{"formula": "Si", "case": "isolated sheet", "xc": "PET-OMAD-S (machine-learned potential)", "average in-plane Young's modulus Y_2D [N/m]": 70.13}
{"formula": "AlGa5Se6", "case": "sheet", "xc": "PET-MAD-S 1.6 (machine-learned potential)", "average in-plane Young's modulus Y_2D [N/m]": 73.41}